According to PET-MAD-S 1.6 (machine-learned potential), a substitutional bismuth impurity at the tellurium site in rock-salt tin monotelluride (Fm-3m) (substitution level 1/16) has a substitution energy of 0.9 eV.
At the DFT-PBEsol level, a substitutional silicon impurity at the germanium site in copper germanium sulfide (Cmc2<sub>1</sub>) (substitution level 1/6) shows a substitution energy of -0.8 eV.
At the DFT-HSE06 level, a substitutional silver impurity at the gold site in Au1 La2 Ni4 Sb3 (P-4m2) (substitution level 1/4) shows a substitution energy of 0.4 eV.
According to DFT-HSE06, a substitutional indium impurity at the palladium site (site 2 of 3) in Al6 Au1 Pd5 (P2/m) (substitution level 1/20) (remark: doubtful) has a substitution energy of 3.0 eV.
At the DFT-PBEsol level, a substitutional bismuth impurity at the tin site (site 1 of 2) in a sheet of Se4 Sn3 (substitution level 1/12) shows a substitution energy of 0.2 eV.
At the DFT-HSE06 level, Cd substituting for Au in Ag3AuSe2 (R32) (1 in 4) shows a substitution energy of 0.5 eV.
According to DFT-PBEsol, a substitutional tin impurity at the gallium site (site 5 of 5) in Al1 As1 Ga5 Sb5 (Pm) (substitution level 1/20) (remark: doubtful) has a substitution energy of 0.5 eV.
According to DFT-PBEsol, a substitutional iron impurity at the iridium site in Ir1 Mo6 Pt1 (Pm-3) (substitution level 1/4) has a substitution energy of 0.5 eV.